Calculated properties

[optB86b-vdW] SnMnSe4 (C2/m), two-dimensional structure, 1 layer thick: total magnetic moment per atom = 0.48 μB/atom
[SOGGA] FeCo2Pt3Ni2 (P4mm), (110) surface, 9.4 Å film: total magnetic moment per atom = 1.15 μB/atom